{"compound": "SnCuO2", "system": "two-dimensional (2D) nanosheet", "method": "DFT (PBE)", "a-axis length [Å]": 3.844, "average nearest-neighbor distance [Å]": 2.031, "separation of the outermost nuclei along the surface normal [Å]": 1.542, "distance from oxygen to the closest atom in its first coordination shell [Å]": 1.956, "longest O–X distance (X = first-shell neighbor) [Å]": 1.956}
{"compound": "cubic BZO", "space_group": "Pm-3m", "method": "DFT (PBE)", "a-axis length [Å]": 4.236, "ρ_calc [g/cm³]": 6.042, "average nearest-neighbor distance [Å]": 2.293, "distance from zirconium to the closest atom in its first coordination shell [Å]": 2.118, "longest Zr–X distance (X = first-shell neighbor) [Å]": 2.118, "observed": "a = 4.193 Å (cubic perovskite), density = 6.26 g/cm³ (pycnometry)"}